Compound  Functional  Energy referenced to the starting point [eV]
Si: silicon with 1 As and 1 Sb added, and 3 Si removed, in charge state −1, structure 6b2731  Ours   (PBEsol)  -0.83